DFT results

Crystal  Space group  System  Method  Remark  Result
lanthanum cobalt germanide (LaCoGe2)  Cmcm  (001) slab, film thickness 8.4 Å  HISS  -  mean density of states in a window of roughly ±0.2 eV centred on EF 0.417 states/eV per atom
intermetallic CaMg5Pt6  Cmmm  (010) slab, film thickness 19.1 Å  r2SCAN  -  mean density of states in a window of roughly ±0.2 eV centred on EF 0.298 states/eV per atom
intermetallic Ca4Mg  I4/m  (101) slab, film thickness 11.1 Å  r2SCAN+rVV10  -  mean density of states in a window of roughly ±0.2 eV centred on EF 1.123 states/eV per atom
LaPd2Ga  P63/mmc  (11-20) surface, 11.0 Å film  r2SCAN+SOC  -  mean density of states in a window of roughly ±0.2 eV centred on EF 0.504 states/eV per atom
BaCu2In  R-3m  (11-20) surface, 9.0 Å film  r2SCAN+SOC  -  mean density of states in a window of roughly ±0.2 eV centred on EF 0.619 states/eV per atom
zirconium titanium telluride (ZrTiTe3)  P21/m  -  HSE06  -  mean density of states in a window of roughly ±0.2 eV centred on EF 0.184 states/eV per atom
Ta3Mo5  I4mm  (100) surface, 11.2 Å film  r2SCAN+SOC  -  mean density of states in a window of roughly ±0.2 eV centred on EF 0.681 states/eV per atom
intermetallic Ti4Mo  I4/m  (101) slab, film thickness 8.7 Å  PBEsol  -  mean density of states in a window of roughly ±0.2 eV centred on EF 1.371 states/eV per atom
Ta4FeCo  I422  (100) surface, 9.0 Å film  vdW-DF2  -  mean density of states in a window of roughly ±0.2 eV centred on EF 1.226 states/eV per atom
intermetallic W8Mo  I4/mmm  (110) slab, film thickness 20.0 Å  PBEsol  -  mean density of states in a window of roughly ±0.2 eV centred on EF 0.581 states/eV per atom
intermetallic Sc2Pt2In  P4/mbm  -  r2SCAN  doubtful  mean density of states in a window of roughly ±0.2 eV centred on EF 0.537 states/eV per atom
D019 Co3Pt  -  (0001) slab, film thickness 8.2 Å  TASK  doubtful  mean density of states in a window of roughly ±0.2 eV centred on EF 0.677 states/eV per atom; spin polarization near the Fermi level -52.63 %
intermetallic Ti4Ir3  P63/m  (0001) slab, film thickness 11.0 Å  PBEsol  -  mean density of states in a window of roughly ±0.2 eV centred on EF 1.004 states/eV per atom
intermetallic Sc2PtSn  -  thin (110)-oriented layer, approximately 9 Å thick, indexed in the unit cell of the ordered structure  PBEsol  -  mean density of states in a window of roughly ±0.2 eV centred on EF 0.440 states/eV per atom
titanium telluride (Ti3Te2)  I4/mmm  2D sheet, 3 monolayers  r2SCAN+D3(BJ)  -  mean density of states in a window of roughly ±0.2 eV centred on EF 0.744 states/eV per atom
intermetallic Ti4Ru  R-3m  (10-10) slab, film thickness 8.9 Å  HSE06  -  mean density of states in a window of roughly ±0.2 eV centred on EF 0.560 states/eV per atom